Simulation summary

Within r2SCAN+rVV10, Pt2SnTe3 (space group P-3m1) is found to have an imaginary part of the dielectric constant due to interband transitions at 3 eV of 14 and an imaginary part of the dielectric constant due to interband transitions at 5 eV of 6.3.